SnHg$_{2}$Cs$_{2}$Br$_{4}$ (space group No. 139) / r²SCAN+rVV10 / mean Bader basin volume (Cs): 37.3 Å³ / mean Bader basin volume (Hg): 32.8 Å³ / mean Bader basin volume (Sn): 22.4 Å³ / mean Bader basin volume (Br): 37.7 Å³
Zr$_{6}$Hf$_{5}$Sc (space group No. 65) / DFT (r2SCAN) / volume: 23 Å³/atom
SrCsH$_{2}$F (space group No. 123) / DFT (r2SCAN) / nearest neighbours (Sr–F): 2.38 Å / nearest neighbours (Sr–H): 2.42 Å / nearest neighbours (Cs–H): 3.40 Å
CsLiTiBr6 (space group P312) / r²SCAN+rVV10 / distance to the next valence band: 0.00 eV
Sn$_{13}$O$_{10}$F$_{6}$ (space group No. 15) / DFT (r2SCAN) / electrons per atom (filled shells, F 2p): 5.6 / band centre from the valence band top (filled shells, F 2p): -4.23 eV
Ba$_{2}$CuAs$_{2}$O$_{8}$ (space group No. 2) / DFT (r2SCAN) / elastic constant (C24): 7.6 GPa / elastic constant (C25): -4.7 GPa / elastic constant (C26): -9.5 GPa / elastic constant (C34): 18.8 GPa / elastic constant (C35): -3.4 GPa / elastic constant (C36): 1.3 GPa
Rb2LiAl3H12 (space group R-3m) / DFT (r2SCAN) / electron density of states mass: 0.50 m_e / effective density of conduction states at 300 K: 8.8e+18 per cm³ / distance to the next conduction band: 1.27 eV / hole mass: 0.93 m_e / hole density of states mass: 1.8 m_e / effective density of valence states at 300 K: 6.3e+19 per cm³
α-ThSi$_{2}$ / DFT (r2SCAN) / mean Bader charge (Th): 1.66 e / mean Bader charge (Si): -0.83 e